First-principles data

## InGaZnO$_4$ with an amorphous structure, O atom (of a hydroxyl; neighbours In at 2.14 Å (which has 6 O), Zn at 2.21 Å (6 O); H at 0.981 Å; 0.98 Å from the defect) at interstitial H (charge +1; as a hydroxyl; nearest metals Zn at 2.5 Å, Zn at 2.5 Å, In at 2.6 Å, In at 2.8 Å and In at 3.1 Å), broadened by 1 eV, energy scale aligned to the experimental peak of ZnO
r²SCAN with a full core hole results
remark: not checked against measurements; a learned potential made the glass; includes a lasting rearrangement of the glass
O K-edge XAS peak cross-section (1st of 3 peaks): 0.56 Mb
O K-edge XAS intensity at the top of peak 2 of 3 (as a cross section): 0.90 Mb
O K-edge NEXAFS cross section at the 3rd of 3 maxima: 1.31 Mb

## F-43m SiGe containing 8.7×10²⁰ cm⁻³ of Bi_Ge defects (3.7% of Ge sites), non-SOC calculation, ordered alloy host at its undoped r2SCAN lattice constants, periodic neutral impurity array
r²SCAN results
remark: not checked against measurements
E$_V$(doped) − E$_V$(undoped) with the host cores aligned: -0.029 eV
spectral weight P$_{Km}$(k) of the valence band edge state: 99 %
proportion of the VBM wavefunction residing on Bi: 3.3 %
CBM shift upon doping, with host-core alignment: -0.082 eV
unfolded weight at the conduction band edge E$_c$: 95 %
Bi contribution to the conduction band minimum: 5.0 %

## cobalt at the coincidence-lattice interface between Ru(0001) and the O-terminated (0001) face of α-quartz SiO$_2$, solute coverage 1 atom per 0.82 nm², 13:4 coincidence cell, 13.9° rotation, SiO$_2$ strained -0.9% and -0.9%
r²SCAN results
remark: not checked against measurements; an idealized interface, with no sites tried inside the SiO2
segregation energy at the most stable site, relative to a substitutional site in bulk Ru (negative = favorable segregation): -0.75 eV

## a single Ag adatom on Ir(111)
r²SCAN+rVV10 results
minimum adatom–Ir distance at the TS of the lowest-barrier hop: 2.66 Å
adatom z coordinate at the saddle point of the easiest hop, with the clean surface's topmost atom at z = 0: 2.26 Å
QTAIM (Bader) charge at the saddle point of the lowest-barrier hop: 0.26 e
abs(μ$_{spin}$) on the adatom (Hirshfeld, easiest-hop saddle): 0.00 μ_B